DFT results

When TaW3SSe7 (space group #8) is calculated with rVV10, the DOS near EF (about ±0.4 eV) is 0.303 states/eV per atom.
When a (100) slab of YNiGe3 (space group #65) (d_slab = 8.1 Å) is calculated with HSE06, the DOS near EF (about ±0.2 eV) is 0.368 states/eV per atom.
We ran LDA on WMo3P6Sb2 (space group #8) and found that its calculated band gap is 0.00 eV.
We ran HISS on a (100) slab of Mg2CdZn2Se5 (space group #119) (d_slab = 6.2 Å) and found that its calculated lowest direct bandgap is 3.090 eV.
When a (001) slab of Au5Cu6Zn (space group #71) (d_slab = 17.7 Å) is calculated with PBEsol (remark: doubtful), the DOS near EF (about ±0.2 eV) is 0.319 states/eV per atom.
When Ta4Mo3 (space group #160) is calculated with BLYP, the DOS near EF (about ±0.4 eV) is 0.797 states/eV per atom.
When a substitutional calcium impurity at the barium site (Ca(Ba)) in Ba2Au (space group #139) (1-in-18 replacement) is calculated with HSE06, the DOS near EF (about ±0.4 eV) is 0.797 states/eV per atom.
When a (11-20) slab of CaHgO2 (space group #194) (d_slab = 5.3 Å) is calculated with r2SCAN, the mean nearest-neighbor separation is 2.036 Å, the slab thickness between the outermost nuclei is 3.450 Å and the minimum nearest-neighbour distance is 1.959 Å.